Computed values

A sheet of SnPt2Se6 (+1% biaxial strain in its plane) was studied in PBEsol, where its VBM depth below vacuum equals 5.50 eV.
A sheet of WMoTe4 (+3% uniaxial strain along a shortest lattice vector) was studied in HSE03 (remark: doubtful: the k-points may have missed a band edge, or a crossing of bands), where its VBM depth below vacuum equals 5.07 eV.
Within PBEsol, a free-standing 2D crystal of CuI is found to have a VBM depth below vacuum of 4.72 eV.
Within LDA, a free-standing 2D crystal of BiSbSe3 (in-plane ε_xx = ε_yy = +1.5%) is found to have a VBM depth below vacuum of 5.91 eV.
A free-standing 2D crystal of CdBiSbTe4 (lattice fixed to that of MnBiSbTe4) was studied in HSE06, where its VBM depth below vacuum equals 5.02 eV.
Within LDA, a free-standing 2D crystal of Sn2PtSSe5 (in-plane ε_xx = ε_yy = +3%) (remark: doubtful) is found to have a VBM depth below vacuum of 6.13 eV.
A free-standing 2D crystal of WMoS4 (+1% in-plane uniaxial strain perpendicular to the shortest lattice vector) was studied in HSE03, where its VBM depth below vacuum equals 6.12 eV.
A sheet of Pt2SSe3 (-2% biaxial strain in its plane) was studied in PBE (remark: doubtful), where its VBM depth below vacuum equals 5.50 eV.
Within r2SCAN, a free-standing 2D crystal of ZrTiP2Cl2 (in-plane ε_xx = ε_yy = +0.5%) (remark: doubtful) is found to have a VBM depth below vacuum of 5.78 eV.
Within PBEsol+SOC, a free-standing 2D crystal of HfSSe is found to have a VBM depth below vacuum of 5.61 eV.
Within r2SCAN, a free-standing 2D crystal of As4P3I3 (in-plane ε_xx = ε_yy = +2%) (remark: doubtful) is found to have a VBM depth below vacuum of 5.62 eV.
Within LDA, a free-standing 2D crystal of PbO (+3% in-plane uniaxial strain perpendicular to the shortest lattice vector) is found to have a VBM depth below vacuum of 5.09 eV.
Within PBE+D3, a free-standing 2D crystal of GaS (lattice fixed to that of GaSe) is found to have a VBM depth below vacuum of 6.07 eV.
A sheet of NaNbCl6 (-1.5% biaxial strain in its plane) was studied in PBEsol, where its VBM depth below vacuum equals 7.62 eV.
Within r2SCAN, a free-standing 2D crystal of VSSe (in-plane ε_xx = ε_yy = +1%) (remark: doubtful) is found to have a VBM depth below vacuum of 6.18 eV.
Within LDA, a free-standing 2D crystal of SnGeBi4Te8 is found to have a VBM depth below vacuum of 5.26 eV.
A free-standing 2D crystal of Hf2Se3S (ε_xx = +1.6%, other strain components zero, x ∥ shortest lattice vector) was studied in PBE, where its VBM depth below vacuum equals 5.74 eV.
Within PBE, a free-standing 2D crystal of WMoSe4 is found to have a VBM depth below vacuum of 4.98 eV.
Within HSE06, a free-standing 2D crystal of TiMo3S6Se2 (in-plane ε_xx = ε_yy = +2%) (remark: doubtful: the step to a band edge, which was taken from another method's bands, may not hold here) is found to have a VBM depth below vacuum of 6.23 eV.
A free-standing 2D crystal of SbInSe2Te was studied in PBE (remark: doubtful), where its VBM depth below vacuum equals 4.61 eV.
A free-standing 2D crystal of W2S3Se (+1.5% uniaxial strain along the shortest lattice vector) was studied in LDA (remark: doubtful), where its VBM depth below vacuum equals 5.61 eV.
Within PBE, a free-standing 2D crystal of Cr2I2ClBr3 (remark: doubtful) is found to have a VBM depth below vacuum of 6.22 eV.
A free-standing 2D crystal of AlN was studied in PBEsol, where its VBM depth below vacuum equals 5.42 eV.
A sheet of InSe (+1.5% biaxial strain in its plane) was studied in LDA, where its VBM depth below vacuum equals 5.99 eV.
A free-standing 2D crystal of Sn3MgO4 (in-plane ε_xx = ε_yy = +0.75%) was studied in PBEsol (remark: doubtful), where its VBM depth below vacuum equals 4.71 eV.
A free-standing 2D crystal of TiTe2 was studied in HSEsol, where its VBM depth below vacuum equals 5.70 eV.
A free-standing 2D crystal of Sb2SeTe2 (in-plane ε_xx = ε_yy = +4.8%) was studied in PW91, where its VBM depth below vacuum equals 5.36 eV.
Within HSE06, a free-standing 2D crystal of Sn2GeSe6 is found to have a VBM depth below vacuum of 6.43 eV.
A sheet of ZrPtS2Se2 (+4.5% uniaxial strain along a shortest lattice vector, other dimensions held) was studied in HSE06@PBE (remark: doubtful), where its VBM depth below vacuum equals 6.34 eV.
Within HSEsol, a free-standing 2D crystal of P2Se3 (+1% in-plane uniaxial strain perpendicular to the shortest lattice vector) (remark: doubtful: the k-points may have missed a band edge, or a crossing of bands) is found to have a VBM depth below vacuum of 5.97 eV.
Within PBEsol, a free-standing 2D crystal of Hf3TiS8 (in-plane ε_xx = ε_yy = +1%) is found to have a VBM depth below vacuum of 6.22 eV.
A sheet of TlI (+3% biaxial strain in its plane) was studied in LAK, where its VBM depth below vacuum equals 5.64 eV.